Task: estimate the vdW-DF-cx result for FeSi-type CrSi.
Answer: spin moment of Cr 0.00 μB

Q: What does revPBE+D3 give for orthorhombic C2Cr3?
A: The spin moment of Cr is 0.00 μB and the spin moment of C is 0.00 μB.